First-principles data

Calculations on the reaction CH4* → CH3* + H* on Al-terminated D023-ZrAl3(110) with optB88-vdW//rev-vdW-DF2 (remark: the same calculation in rev-vdW-DF2 missed its lab check) yield an activation barrier from the adsorbed reactant of 1.45 eV and an energy of the transition state relative to the gas-phase reactant of 1.28 eV.
With optB88-vdW//rev-vdW-DF2, we obtain for the decomposition of adsorbed Ir(acac)2 to adsorbed Ir(acac) and adsorbed acetylacetonate on Ir(100) (acac: acetylacetonate) (remark: the same calculation in rev-vdW-DF2 missed its lab check; the barrier may be far too high, as the path may not begin at the reactant's lowest pose) an activation barrier from the adsorbed reactant of 0.76 eV.
With RPBE//rev-vdW-DF2, we obtain for the surface reaction Rh(acac)(CO)$_2$* → Rh(acac)(CO)* + CO* at the Rh(100) surface (acac: acetylacetonate) an activation barrier from the adsorbed reactant of 0.20 eV and an energy of the transition state relative to the gas-phase reactant of -1.12 eV.
With r2SCAN+rVV10//rev-vdW-DF2, we obtain for the reaction Co(EtCp)2* → Co(cyclo[C(CHCH3)CHCHCHCH])(EtCp)* + H* on Si-terminated CoSi2(111) precovered with 5.4 Cl per nm² (1.49 nm² of surface per periodic cell) (remark: the same calculation in rev-vdW-DF2 missed its lab check on clean surfaces' barriers; includes a transfer of charge that depends on the cell, and is probably overstated) an activation barrier from the adsorbed reactant of 1.35 eV.
Calculations on cleavage of SiH$_2$Cl$_2$* into SiHCl$_2$* and H* on CoSi(100) with Co/Si termination and 1.9 preadsorbed EtCp per nm² (1.56 nm² of surface per periodic cell) with RPBE//rev-vdW-DF2 (remark: it may split as it lands) yield an activation barrier from the adsorbed reactant of 0.25 eV.
Calculations on the dissociation step SiH$_3$SiH$_2$(a) → SiH$_3$(a) + SiH$_2$(a) on the Si-terminated Mo$_3$Si(110) slab with extra Si preadsorbed at an areal density of 14.8 nm⁻² (1.35 nm² of surface per periodic cell) with r2SCAN+rVV10//rev-vdW-DF2 (remark: the same calculation in rev-vdW-DF2 missed its lab check on clean surfaces' barriers; the layer has a lower arrangement that the search missed) yield an activation barrier from the adsorbed reactant of 0.95 eV and an energy of the transition state less that on the clean surface, both relative to the gas of 1.95 eV.
With optB88-vdW//rev-vdW-DF2, we obtain for the reaction Hf(cyclo[CCHCHCHCH])CpCl2* → HfCpCl2* + cyclo[CCHCHCHCH]* on Hf/N-terminated HfN(100) (remark: the same calculation in rev-vdW-DF2 missed its lab check; the saddle is mainly another motion than the bond's breaking) an activation barrier from the adsorbed reactant of 1.24 eV.
Calculations on the reaction cyclo[CH$_2$CH$_2$CHCHCH$_2$CHCHCH]* → cyclo[CH$_2$CH$_2$CHCHCHCHCHCH]* + H* on Al/Cu-terminated η2-CuAl(001) (axes b < c < a) with optB88-vdW//rev-vdW-DF2 (remark: the same calculation in rev-vdW-DF2 missed its lab check) yield an activation barrier from the adsorbed reactant of 0.97 eV.
With optB88-vdW//rev-vdW-DF2, we obtain for the reaction Ni(CH2CHCH2)(Cp)* → Ni(CH2CHCH)(Cp)* + H* on Ni/Si-terminated NiSi(111) precovered with 2.6 Si per nm² (1.16 nm² of surface per periodic cell) (remark: the same calculation in rev-vdW-DF2 missed its lab check on clean surfaces' barriers) an activation barrier from the adsorbed reactant of 1.20 eV.
Calculations on the reaction MoO2(acac)2* → MoO2(CH3C(O)CC(CH3)O)(acac)* + H* on Mo(110) precovered with 14.3 Zn per nm² (1.75 nm² cell, acac: acetylacetonate) with r2SCAN+rVV10//rev-vdW-DF2 (remark: the same calculation in rev-vdW-DF2 missed its lab check on clean surfaces' barriers) yield an activation barrier from the adsorbed reactant of 2.15 eV and an energy of the transition state relative to the gas-phase reactant of -0.22 eV.
Calculations on the reaction CH3N(CH3)CH2CH* → CH3N(CH3)CHCH* + H* on Al-terminated NiAl(100) with r2SCAN+rVV10//rev-vdW-DF2 (remark: the same calculation in rev-vdW-DF2 missed its lab check) yield an activation barrier from the adsorbed reactant of 0.91 eV.
With r2SCAN+rVV10//rev-vdW-DF2, we obtain for CH$_3$OH(a) → CH$_3$(a) + OH(a), Ti$_5$Si$_3$(0001), Si/Ti termination (remark: the same calculation in rev-vdW-DF2 missed its lab check; run without spin, with rev-vdW-DF2's change with spin added; the program warned about an electronic state) an activation barrier from the adsorbed reactant of 0.82 eV and an energy of the transition state relative to the gas-phase reactant of -0.37 eV.